Simulation summary

RPBE//rev-vdW-DF2 gives Al(hfac)(CH3) adsorbed on Ru(0001) (hfac: hexafluoroacetylacetonate) (remark: the same calculation in rev-vdW-DF2 missed its lab check) a formation energy referenced to solid Al and gas-phase CH4, H2O, HF and H2 of 9.78 eV.
optB88-vdW//rev-vdW-DF2 gives cyclo[CH2CH2CH2CH2CH] adsorbed on Mo(321) (remark: the same calculation in rev-vdW-DF2 missed its lab check) a formation energy (reference species: CH4(g), H2(g)) of 2.60 eV.
r2SCAN+rVV10//rev-vdW-DF2 predicts that CH2C(O)O on Rh(211) (remark: the same calculation in rev-vdW-DF2 missed its lab check; the slab's lower magnetic state isn't used) has a ΔE_f (vs. CH4(g), H2O(g), H2(g)) of 1.96 eV.
RPBE//rev-vdW-DF2 predicts that NH2 on Ir(111) (remark: the same calculation in rev-vdW-DF2 missed its lab check) has a formation energy (reference species: NH3(g), H2(g)) of 0.08 eV.
r2SCAN predicts that O_i in low-density a-InGaZnO4 (ρ = 5.24 g/cm³) (peroxide when q = 0, with d(O–In) = 2.18, 2.21 Å for one O, d(O–Ga) = 1.96 Å and d(O–In) = 2.22 Å for the other, ε_F at the CBM, O-rich limit (½O2 reference)) (remark: a learned potential made the glass; not checked against measurements, and a related check on crystals missed; one site in one model) has a formation energy at charge 0 of 0.61 eV and a formation energy at charge -2 of -1.83 eV.
RPBE//rev-vdW-DF2 gives SiH2Cl adsorbed on Si-terminated C54-TiSi2(111) precovered with 8.8 Si per nm² (1.36 nm² cell) (remark: the same calculation in rev-vdW-DF2 missed its lab check on clean surfaces) a ΔE_f (vs. SiH4(g), HCl(g), H2(g)) of -0.87 eV and a change in adsorption energy relative to the clean surface (positive = weaker binding) of -0.19 eV.